Calculated properties

According to PBEsol on r2SCAN+rVV10 geometries, the Al-on-Hf substitutional defect at a head-to-tail 90° domain wall parallel to (011) in polar o-phase (Pca21) HfO₂ (defect on the (0, 0, 0) site of the non-polar parent cell, charge state -1, twinned by (a,c,b) so that b and c interchange, 74 Å² of domain-wall area per defect) (remark: not checked against measurements; the periodic cell distorts the wall's potential step; uncorrected for its images' field, which can attract the wall) has an unsigned energy difference of the defect between the two domains of 0.001 eV.
According to CCSD(T)//ωB97X-D3(BJ), the gas-phase dissociation Ga(O)Me → GaMe + O (remark: not checked against measurements) has a bond dissociation energy (BDE) at 0 K of 4.45 eV.